{"compound": "(0001) face of β-Si₃N₄ bearing 6.0 NH₂ and 6.0 NH per 100 Å²", "system": "reaction N-Zr(C5H5)(NH2)(NMe2)* + NH3 → N-Zr(C5H5)(NH2)2* + HNMe2 (co-reactant's ligand exchange; following N-H* + ZrCp(NMe2)3 → N-Zr(C5H5)(NMe2)2* + HNMe2 and then N-Zr(C5H5)(NMe2)2* + NH3 → N-Zr(C5H5)(NH2)(NMe2)* + HNMe2; the grafted Zr is bonded to one NH of the surface), in-plane supercell area of 1.50 nm²", "method": "r2SCAN+rVV10", "Hirshfeld charge on the reacting H atom in the transition state [e]": 0.05, "slab HOMO energy vs. vacuum after reaction (any gas-phase product removed) [eV]": -4.44, "vacuum-aligned lowest empty level of the slab after reaction and purge of any gaseous product [eV]": -1.12, "reaction-induced change in the cell's outward surface dipole, with any gaseous byproduct removed, relative to the surface before the step [e Å]": 0.02}